{"formula": "(Ni₀.₈₇₅Mg₀.₁₂₅)₂V₂O₇", "sg": "P2₁/c, monoclinic", "case": "random mixed crystal", "xc": "r2SCAN+U", "E_f [eV atom⁻¹]": -2.08}
{"formula": "yttrium zinc phosphide Y₆Zn₂₃P", "sg": "Fm3̄m, cubic", "xc": "r²SCAN", "E_f [eV atom⁻¹]": -0.46}
{"formula": "intermetallic Th₃Au₃Pb₄", "sg": "I4̄3d, cubic", "xc": "r²SCAN", "E_f [eV atom⁻¹]": -0.60}
{"formula": "iron dichloride", "sg": "C2/m, monoclinic", "xc": "r2SCAN+U+rVV10", "E_f [eV atom⁻¹]": -1.22, "observed": "FeCl2 (lawrencite, R-3m): formation enthalpy = -341.8 kJ/mol (298 K)"}
{"formula": "Sr2CuTeO6", "sg": "I4/m", "xc": "r²SCAN", "E_f [eV atom⁻¹]": -2.02}
{"formula": "NaCl-type lanthanum monotelluride", "xc": "r2SCAN+rVV10", "E_f [eV atom⁻¹]": -1.84, "observed": "formation enthalpy = -279.2 kJ/mol (298 K, Knudsen effusion mass spectrometry)"}
{"formula": "Pb₂CdO₂IBr", "sg": "Cm, monoclinic", "xc": "r2SCAN+rVV10", "E_f [eV atom⁻¹]": -1.18}
{"formula": "lanthanum gold fluoride LaAu₃F₁₂", "sg": "R3̄c, rhombohedral", "xc": "r²SCAN", "E_f [eV atom⁻¹]": -2.02}